First-principles data

SnGeSi4P8 [Pm]; PET-OMAD-S (machine-learned potential); volume per atom 20.9 Å³ per atom
WS₂, nanosheet, +1.5% biaxial strain in its plane; MACE-MPA-0 (machine-learned potential); lowest q = 0 optical phonon frequency ν_opt (minus sign if imaginary) 255.0 1/cm
CrMn2GaN [P4/mmm]; rVV10; electronic DOS in a window of about ±0.2 eV centered on the Fermi energy 0.850 states/eV per atom; electron spin polarization in an energy window around EF -5.16 %; highest spin magnetic moment among all atomic sites 1.276 μB
LiZr₂S₄ [C2/m]; DFT (r2SCAN); min. S–1NN distance 2.559 Å; distance from S to its farthest first-shell neighbor 2.645 Å